At the a learned potential, on slabs that it relaxed and DFT didn't level, Ti5N6 (space group Cmmm) shows a mean surface energy of the equilibrium shape, from slabs that a learned potential relaxed and DFT didn't of 1.51 J/m², a share of the equilibrium shape on its main form of face, from slabs that a learned potential relaxed and DFT didn't of 38 %, a flatness of the equilibrium shape, from slabs that a learned potential relaxed and DFT didn't of 1.18, an elongation of the equilibrium shape, from slabs that a learned potential relaxed and DFT didn't of 1.11 and a sphericity of the equilibrium shape, from slabs that a learned potential relaxed and DFT didn't of 0.80.